formula & space group & theory & result \\
\hline
PaRb$_{2}$F$_{6}$ & P4$_{2}$/mnm & r2SCAN shifted to the HSE06 gap & ordinary-ray index of refraction at a wavelength of 589 nm 1.40; index of refraction for c-polarized light (589 nm) 1.42 \\
Ga$_{5}$Co$_{4}$Mg & P4/mmm & DFT-r2SCAN & electric field gradient (EFG) V$_{zz}$ at magnesium nuclei 0.30 ×10²¹ V/m²; asymmetry parameter of the electric field gradient at Mg 0.00; magnitude of the Mg quadrupole coupling constant 1.46 MHz; max. NQR freq. (Mg) 0.437 MHz \\
BaBe2(BO3)F3 & P63 & DFT-r2SCAN & number of electrons in occupied 2p states per F atom 5.7; fluorine 2p band centre (filled states only, valence band top at zero) -1.61 eV \\
C$_{6}$H$_{8}$KN$_{5}$O$_{2}$ & C2/c & r2SCAN+rVV10 & single-crystal elastic constant C11 21.2 GPa; single-crystal elastic constant C12 13.1 GPa; single-crystal elastic constant C13 12.3 GPa; single-crystal elastic constant C22 52.2 GPa; single-crystal elastic constant C23 12.9 GPa; single-crystal elastic constant C33 21.1 GPa \\
ZnSc$_{6}$As$_{2}$ & P-62m & DFT-r2SCAN & colour parameter L* 72; colour parameter a* 3; CIELAB b* (+ yellow, − blue) 12; chroma C* 12 \\
ZnCuIrMg & F-43m & DFT-r2SCAN & ε$_{2}$ at 3 eV excluding the intraband (Drude) term 7.9; ε$_{2}$ at 5 eV excluding the intraband (Drude) term 5.9 \\
NbHf$_{4}$Sc$_{3}$N$_{8}$ & R-3m & DFT-r2SCAN & intensity reflection coefficient at 450 nm 25 %; intensity reflection coefficient at 550 nm 75 %; intensity reflection coefficient at 633 nm 85 %; intensity reflection coefficient at 650 nm 86 % \\
Al$_{2}$Ca$_{2}$BaGe$_{2}$ & Immm & DFT-r2SCAN & mean Bader atomic volume of barium 27.8 Å3; mean Bader atomic volume of calcium 16.4 Å3; mean Bader atomic volume of aluminum 20.7 Å3; mean Bader atomic volume of germanium 44.3 Å3 \\
CuNi2SbO6 & P1 & r2SCAN+U & absolute value of the spin moment μ$_{S}$ at the Cu site (SOC included) 0.72 μB \\
Os$_{6}$Ba$_{4}$O$_{18}$Cl & I23 & DFT-r2SCAN & absolute value of the spin moment μ$_{S}$ at the Os site (SOC included) 0.53 μB \\
La6Ag2C & P21/c & DFT-r2SCAN & atomic volume 30.8 Å³/atom \\
ZnIrCa$_{2}$ & Amm2 & DFT-r2SCAN & modulus of rigidity 26.1 GPa; E 66.8 GPa; lateral contraction ratio ν 0.28; volumetric mass density 5.89 g/cm³; hydrostatic bulk modulus 50.0 GPa; universal elastic anisotropy (A$_{U}$) 0.09 \\
GaPd$_{2}$Y & Pnma & DFT-r2SCAN & single-crystal elastic constant C44 31.3 GPa; single-crystal elastic constant C55 44.3 GPa; single-crystal elastic constant C66 40.1 GPa \\
12R-CrNaCs$_{2}$F$_{6}$ & - & r2SCAN+U & single-crystal elastic constant C11 66.9 GPa; single-crystal elastic constant C12 26.1 GPa; single-crystal elastic constant C13 24.8 GPa; single-crystal elastic constant C33 70.7 GPa; single-crystal elastic constant C44 19.4 GPa; single-crystal elastic constant C14 -2.9 GPa \\
PdRhSrGe$_{2}$ & I-4m2 & DFT-r2SCAN & number of electrons in occupied 4d states per Rh atom 8.5; centroid of the occupied Rh 4d PDOS (E$_{F}$ = 0) -2.76 eV; number of electrons in occupied 4d states per Pd atom 9.3; centroid of the occupied Pd 4d PDOS (E$_{F}$ = 0) -3.85 eV; number of electrons in occupied 4s states per Ge atom 1.5; centroid of the occupied Ge 4s PDOS (E$_{F}$ = 0) -9.04 eV \\
SrS$_{2}$ & Immm & r2SCAN+rVV10 & electron density-of-states effective mass 2.4 m0; 300 K effective density of conduction-band states N$_{C}$ 9.2e+19 per cm³; gap to the next-higher conduction band 2.77 eV; hole effective mass m$_{h}$* 0.61 m0; hole density-of-states effective mass 1.1 m0; effective DOS N$_{v}$ (T = 300 K) 3.1e+19 per cm³ \\
RbCmS4 & P4/nbm & DFT-HSE06 & calculated E$_{gap}$ 2.11 eV \\
Y2Ir2Cu & C2/c & DFT-r2SCAN & colour parameter L* 77; colour parameter a* 0.00; CIELAB b* (+ yellow, − blue) 2; chroma C* 2 \\
URa$_{2}$O$_{3}$N & Immm & DFT-r2SCAN & mean Bader atomic volume of radium 28.9 Å3; mean Bader atomic volume of uranium 15.2 Å3; mean Bader atomic volume of oxygen 16.1 Å3; mean Bader atomic volume of nitrogen 14.8 Å3 \\
WZn$_{2}$O$_{4}$ & C2/c & r2SCAN+U shifted to the HSE06 gap & calculated absorption onset energy minus bandgap 0.03 eV; absorption threshold for vertical transitions at α = 10 μm⁻¹ 2.26 eV; coefficient of direct absorption for 589 nm light 5.8 per μm; ideal solar cell efficiency η (thickness L = 0.5 μm, direct absorption) 24.0 % \\
Cr$_{9}$Fe$_{3}$SrO$_{19}$ & P6$_{3}$/mmc & r2SCAN+U & mean Bader atomic volume of strontium 16.5 Å3; mean Bader atomic volume of iron 9.3 Å3; mean Bader atomic volume of chromium 7.6 Å3; mean Bader atomic volume of oxygen 11.7 Å3 \\
BeAgKBr$_{4}$ & P2$_{1}$/m & r2SCAN+rVV10 & electric field gradient (EFG) V$_{zz}$ at beryllium nuclei -0.042 ×10²¹ V/m²; asymmetry parameter of the electric field gradient at Be 0.50; magnitude of the Be quadrupole coupling constant 0.054 MHz; max. NQR freq. (Be) 0.028 MHz \\
Pt5GeSb & P4/mmm & DFT-r2SCAN & D(E$_{F}$) 0.47 per eV per atom \\
C6H6N2O2 & P21/c & r2SCAN+rVV10 & number of electrons in occupied 2p states per C atom 2.5; carbon 2p band centre (filled states only, valence band top at zero) -5.54 eV; number of electrons in occupied 1s states per H atom 0.5; hydrogen 1s band centre (filled states only, valence band top at zero) -7.28 eV; number of electrons in occupied 2p states per O atom 4.6; oxygen 2p band centre (filled states only, valence band top at zero) -3.61 eV \\